First-principles data

PBE run on Gd2CS in R-3m, No. 166 finished: net moment = 0.00 μB/atom
r2SCAN run on K3YIr2O9 in P-3m1, No. 164 finished: net moment = 0.00 μB/atom